Computed values

| Crystal | Space group | System | Method | V/N [Å^3/atom] |
|---|---|---|---|---|
| orthorhombic O4 Si1 Ti1 | Cmmm | +3% (001) biaxial strain | PET-MAD-S 1.6 (machine-learned potential) | 9.5 |